Q: What does r2SCAN meta-GGA give for an O atom (bonded to 3 In and 1 Zn; 2.78 Å from the defect) at interstitial H (charge +1; as a hydroxyl; nearest metals In at 2.6 Å, Zn at 2.7 Å, In at 2.8 Å, Ga at 3.0 Å and In at 3.1 Å) in InGaZnO4 (amorphous, low density, 5.53 g/cm³) (remark: such values missed their lab check; a learned potential made the glass)?
A: The ¹⁷O quadrupolar coupling constant C_Q is 1.91 MHz and the asymmetry ηQ of the quadrupole coupling tensor is 0.27.